Calculated properties

With r2SCAN, we obtain for Ba₆IrPdAg₂ (R3, No. 146) a DOS at the Fermi level (SOC included) of 0.72 per eV per atom.
Calculations on Hf₂ZrIrN (Cmcm, No. 63) with r2SCAN yield a DOS at the Fermi level (SOC included) of 0.40 per eV per atom and a cohesion energy calculated with SO coupling of 7.07 eV atom⁻¹.
With r2SCAN, we obtain for Pd₁₄AlSn (P4/mmm, No. 123) a DOS at the Fermi level (SOC included) of 0.86 per eV per atom.
With r2SCAN, we obtain for Ru2Pt (P-3m1) a DOS at the Fermi level (SOC included) of 0.97 per eV per atom and a cohesion energy calculated with SO coupling of 5.76 eV atom⁻¹.
Calculations on Sr₂HfTaO₆ (Fm-3m, No. 225) with r2SCAN yield a DOS at the Fermi level (SOC included) of 0.20 per eV per atom.
With r2SCAN, we obtain for CaTa₂Ir₂ (I4/mmm, No. 139) a DOS at the Fermi level (SOC included) of 0.54 per eV per atom and a cohesion energy calculated with SO coupling of 6.59 eV atom⁻¹.
With r2SCAN, we obtain for Sr₂Au₂Zn (C2/m, No. 12) a DOS at the Fermi level (SOC included) of 0.46 per eV per atom.
Calculations on ScHfRuAl (P4mm, No. 99) with r2SCAN yield a DOS at the Fermi level (SOC included) of 0.34 per eV per atom and a cohesion energy calculated with SO coupling of 5.55 eV atom⁻¹.
With r2SCAN, we obtain for La₆Ga₂Sn (Immm, No. 71) a DOS at the Fermi level (SOC included) of 0.80 per eV per atom.
With r2SCAN, we obtain for Sr₂Ni₃PtSb₄ (P-4m2, No. 115) a DOS at the Fermi level (SOC included) of 0.55 per eV per atom.
With r2SCAN, we obtain for La5Pt2Ge5 (C2/m) a DOS at the Fermi level (SOC included) of 0.43 per eV per atom.
With r2SCAN, we obtain for Ni₅Pt₇ (C2, No. 5) a DOS at the Fermi level (SOC included) of 1.11 per eV per atom and a cohesion energy calculated with SO coupling of 4.98 eV atom⁻¹.
Calculations on Cu₃Au₃Ga (P6₃/m, No. 176) with r2SCAN yield a DOS at the Fermi level (SOC included) of 0.27 per eV per atom.
Calculations on Nb2Mn3Pt (P63/mmc) with r2SCAN yield a DOS at the Fermi level (SOC included) of 0.69 per eV per atom and a cohesion energy calculated with SO coupling of 4.89 eV atom⁻¹.
With r2SCAN, we obtain for LaInGaSn (Pmmm, No. 47) a DOS at the Fermi level (SOC included) of 0.46 per eV per atom.
Calculations on Na6BaHg2 (P4/mmm) with r2SCAN yield a DOS at the Fermi level (SOC included) of 0.59 per eV per atom.